{"compound": "tetragonal Cu-In compound Cu3In", "space_group": "#139", "method": "r²SCAN", "density of states within about 0.2 eV of the Fermi level [states/eV per atom]": 0.261}
{"compound": "hexagonal zirconium palladium selenide (Zr6PdSe2)", "space_group": "#189", "system": "(10-10) surface plane, d_slab = 12.9 Å", "method": "HISS", "work function [eV]": 3.73}
{"compound": "trigonal AgLaS2O8", "space_group": "#164", "method": "r²SCAN", "volume [Å³/atom]": 14.9}
{"compound": "hexagonal dinickel germanide", "space_group": "#189", "method": "HISS", "density of states within about 0.4 eV of the Fermi level [states/eV per atom]": 0.193}
{"compound": "Heusler InAg2Sc", "system": "Cu_{Ag}, 1 in every 16 substituted", "method": "r2SCAN+SOC", "density of states within about 0.4 eV of the Fermi level [states/eV per atom]": 0.368}
{"compound": "tetragonal Ru-Co-Ni compound RuCo2Ni", "space_group": "#123", "system": "neutral Vac_{Co}, 32-atom simulation cell, with respect to the elemental phases", "method": "GGA-PBEsol", "defect formation energy [eV]": 1.80}
{"compound": "monoclinic Al2B5N7", "space_group": "#8", "system": "neutral Vac_{Al}, periodic cell with 70 atoms", "method": "rVV10", "remark": "doubtful: the cell isn't fully relaxed", "net spin moment of the cell [μB]": 2.335, "largest spin moment on one atom [μB]": 0.434}
{"compound": "wurtzite-stannite Cu2MgSiSe4", "system": "Cl_{Se} (site 1 of 3), 1 in every 16 substituted", "method": "r2SCAN+rVV10", "remark": "doubtful: it includes the strain energy of another functional's geometry", "substitution energy [eV]": 0.58}
{"compound": "ScTi2Zn6", "space_group": "P6/mmm", "system": "(10-10) surface, 19.1 Å film", "method": "PET-MAD-S 1.6 (machine-learned potential)", "surface energy [J/m2]": 1.69}
{"compound": "ScPtCu", "space_group": "I4mm", "method": "SevenNet-l3i5 (machine-learned potential)", "elastic constant C11 [GPa]": 99.03, "elastic constant C12 [GPa]": 101.7, "elastic constant C13 [GPa]": 100.9, "elastic constant C33 [GPa]": 231.1, "elastic constant C44 [GPa]": 33.62}
{"compound": "tetragonal gold indium antimonide (Au3InSb2)", "space_group": "#139", "method": "PET-MAD-S 1.6 (machine-learned potential)", "lowest optical phonon at the zone centre (negative if imaginary) [cm⁻¹]": 14.98}
{"compound": "orthorhombic barium copper hafnium selenide (BaCu2HfSe4)", "space_group": "#23", "method": "sX-LDA", "calculated band gap [eV]": 2.12}
{"compound": "rhombohedral SnRe3S4Te4", "space_group": "#160", "system": "Se_{S} (next to 3 Re), 1 in every 16 substituted", "method": "rev-vdW-DF2", "density of states within about 0.4 eV of the Fermi level [states/eV per atom]": 0.416}
{"compound": "orthorhombic cobalt zirconium niobium germanide (Co4ZrNbGe4)", "space_group": "#65", "method": "r²SCAN", "energy of formation [eV/atom]": -0.26}
{"compound": "monoclinic Al2In6N5P3", "space_group": "#8", "system": "neutral Vac_{P} (site 2 of 3), periodic cell with 32 atoms", "method": "HISS", "density of states within about 0.4 eV of the Fermi level [states/eV per atom]": 0.101}
{"compound": "orthorhombic ZrGeSeTe3", "space_group": "#36", "method": "LDA", "remark": "doubtful: it includes the strain energy of another functional's geometry", "energy of formation [eV/atom]": -0.61}